Calculated properties

* bare Pd(111), surface Pd atom (bonded to H and 9 Pd, and to 2 B of the adsorbate; 0.1 Å above the adsorbate-free surface's top heavy atom) beside reacted B2H6 (split into B2H5 (on Pd) and H (on Pd)), coverage 0.95 per nm²: r2SCAN+rVV10 (remark: other products may be lower) bond length Pd-H 1.89 Å, shortest bond length Pd-Pd 2.77 Å, longest bond length Pd-Pd 2.80 Å, bond length Pd-B (to the adsorbate) 2.16 Å